First-principles data

According to transition-state theory on rev-vdW-DF2//r²SCAN+rVV10, the reaction [C4H9S]* + Ru(tmm)(CO)3 → [C4H9S]Ru(tmm)(CO)2* + CO (Ru(tmm)(CO)3 = tricarbonyl(trimethylenemethane)ruthenium) at a full inhibitor layer of butanethiol (bound by BuSH + F* → C4H9S* + HF; 4.2 per nm²), less one molecule per cell, on amorphous HfO2 bearing 6.7 fluorine atoms per square nanometer (in-plane cell area 1.19 nm², pressure of the gas 10 Pa) (remark: not checked against measurements; an unconfirmed saddle; one patch of a glass that a learned potential made; the separated products may be too high; the slab has a lower form; with estimated vibrations) has a log10 of the net turnover frequency in s⁻¹ at 150 °C, neglecting competing reactions of -17.5, a log10 of the net turnover frequency in s⁻¹ at 250 °C, neglecting competing reactions of -14.3 and a log10 of the net turnover frequency in s⁻¹ at 350 °C, neglecting competing reactions of -12.2.

According to optB88-vdW//r²SCAN+rVV10, bis(ethylcyclopentadienyl)ruthenium adsorbed on a full inhibitor layer of (dimethylamino)trimethylsilane (bound by SiMe3(NMe2) → SiC5H14N* + ½ H2; 2.2 per nm²), less one molecule per cell, on clean Ru(10-10) surface (cell footprint 0.92 nm²) (remark: not checked against measurements; crowded by its periodic images; its electronic state is in doubt; r2SCAN+rVV10's magnetism here may be an artefact) has an energy of molecular adsorption, with negative values meaning bound of -1.46 eV.

At the rev-vdW-DF2//r²SCAN+rVV10 level, HfCl4 adsorbed on a full inhibitor layer of imidazole (bound by imidazole → C3H3N2* + ½ H2; 6.1 per nm²), less one molecule per cell, on bare Cu(111) (1.48 nm² cell) (remark: not checked against measurements) shows an energy of molecular adsorption, with negative values meaning bound of -0.71 eV.

According to transition-state theory on r²SCAN+rVV10, Mo(CO)6 adsorbed on a full inhibitor layer of 1,2,4-triazole (bound by triazole → C2H2N3* + ½ H2; 5.6 per nm²) on bare TiN(100) (1.78 nm² cell, gas at 10 Pa) (remark: not checked against measurements; with estimated vibrations) has a log10 of the equilibrium site occupancy (fraction of sites) by the intact molecule at 250 °C, neglecting reactions of -6.9.

According to transition-state theory on HSE06-D3(BJ)//r²SCAN+rVV10, the reaction [C8H17O3P]H* + HfCp(NMe2)3 → [C8H17O3P]Hf(C5H5)(NMe2)2* + HNMe2 (HfCp(NMe2)3 = (cyclopentadienyl)tris(dimethylamido)hafnium) at a full inhibitor layer of octylphosphonic acid (bound by OctPO3H2 + OH* → PC8H18O3* + H2O; 4.1 per nm²) on amorphous SiO2 with 4.1 OH per nm² (1.45 nm² cell, gas at 10 Pa) (remark: not checked against measurements; from a constrained structure, not a true saddle; one patch of a glass that a learned potential made; the slab has a lower form; with estimated vibrations) has an Arrhenius activation energy Ea with the adsorbed state as initial state, T = 250 °C of 5.05 eV, a log10 of the rate constant from the adsorbed state in s⁻¹ at 250 °C of -38.4 and a log10 of the fraction of impinging molecules that react at 250 °C of -52.1.

At the rev-vdW-DF2//r²SCAN+rVV10 level, the reaction MoCl5 → MoCl4* + Cl* at a full inhibitor layer of (dimethylamino)dimethyl(3,3,3-trifluoropropyl)silane (bound by SiMe2(C2H4CF3)(NMe2) → SiC6H13NF3* + CH3*; 1.3 per nm²), less one molecule per cell, on clean W(110) surface (cell footprint 1.48 nm²) (remark: not checked against measurements; other bonds change too) shows a reaction energy before product desorption, relative to the separated reactants of -7.74 eV.